Computed values

When In on C's site in 4H-SiC (P63mc) (4H polytype, hexagonal (h) C site, charge -1, no free-carrier scattering, 1e20 defects/cm³, averaged over directions) is calculated with PBEsol (partly with r²SCAN force constants) + T-matrix and Boltzmann transport (remark: the same calculation in r2SCAN missed its lab check on dopants that give free carriers; the defect's scattering is probably a little low; from a small supercell, whose images affect the defect strongly), the κ_L (300 K, boundary MFP 20 nm) is 22.7 W m-1 K-1, the κ_L (300 K, boundary MFP 100 nm) is 45.6 W m-1 K-1 and the κ_L (300 K, boundary MFP 1000 nm) is 72.0 W m-1 K-1.